When Y-substituted polar orthorhombic Hf₀.₅Zr₀.₅O₂ with Y on 12.5% of cation sites and 3.12% of the O sites vacant to compensate it ((111) film at +2% biaxial strain, one quasi-random Hf14Zr14Y4O62 cell, lowest unconstrained path found for polarization reversal in 32 formula units) is calculated with HSE06 on r2SCAN+rVV10 geometries (remark: the polar phase is strongly distorted), the theoretical band gap (at the transition state) is 4.99 eV.

When molybdenum at the Σ9 (221)[1-10] symmetric tilt grain boundary in fcc iridium (substituting for Ir 0.6 Å from the boundary plane, one solute atom per 0.89 nm²) is calculated with DFT (r2SCAN) (remark: this method missed its lab check), the segregation energy from a substitutional site in bulk Ir (negative if bound) is 0.39 eV.

We ran DD-r2SCAN on Zr on Si's site next to interstitial Na in α-quartz SiO2 (P3221) (in its lowest form at each charge) (remark: not checked against measurements) and found that its relaxation volume (charge +1, Fermi level at the valence band top) is 36.8 Å³, its relaxation volume (charge +1, Fermi level at the conduction band bottom) is 57.4 Å³, its slope of the formation energy with tensile biaxial strain in the (001) plane (charge +1, Fermi level at the valence band top) is -185 meV/%, its slope of the formation energy with tensile strain under uniaxial stress along [100] (charge +1, Fermi level at the valence band top, minimum over orientations) is -148 meV/% and its slope of the formation energy with tensile strain under uniaxial stress along [100] (charge +1, Fermi level at the valence band top, maximum over orientations) is -7 meV/%.

We ran r2SCAN+rVV10 on rock-salt GaN co-doped with 16.7 at.% Be and 16.7 at.% Si (cation basis) (stress-free, one quasi-random Ga32Be8Si8N48 cell) and found that its mean Bader charge of Ga is 1.76 e, its mean Bader charge of Si is 3.13 e, its mean Bader charge of Be is 1.73 e and its mean Bader charge of N is -1.98 e.

When the reaction Ni(tmeda)(C2H4)Cl* → Ni(tmeda)Cl* + C2H4* on Al-terminated NiAl(100) (tmeda: tetramethylethylenediamine) is calculated with rev-vdW-DF2 (remark: an earlier saddle may be higher; further bonds break past the saddle), the Ni-C distance in the transition state (breaking bond) is 2.69 Å, the magnitude of the transition state's imaginary frequency (rigid slab) is 33 cm-1 and the net Bader charge on the adsorbate in the transition state is -2.81 e.

We ran r2SCAN+rVV10//rev-vdW-DF2 on the reaction C2H5* + O* → C2H4* + OH* on Rh(100) (remark: not checked against measurements) and found that its reaction energy (each species adsorbed separately) is -0.45 eV.

We ran hybrid DFT (HSE06) on a Hf atom (bonded to 6 O at 1.98 to 2.26 Å; 2.6 Å from the defect's centre; 3.0 Å into the amorphous HfO2 from the interface) at interstitial H (charge +1; 0.7 Å into the amorphous HfO2 from the interface) in a stack of amorphous In₃GaZn₂O₈ with an amorphous HfO₂ overlayer (remark: one small model of the interface) and found that its intrinsic-atomic-orbital (IAO) charge of Hf (ground state) is 1.58 e.

When the band of the torsion of CH3 bonded to Si (the lower in wavenumber of 2 such; one mode per cell) at the reacting site after the step SiMe3Cl → SiMe3* + Cl* on Al₂O₃(0001) (α phase, bare surface) (1.4 nm² cell) is calculated with DFT (PBEsol) (remark: not checked against measurements; other bonds also changed, which the equation doesn't show; the product may have lower forms), the infrared intensity (per cell, field normal to the surface) is 2.0 km/mol.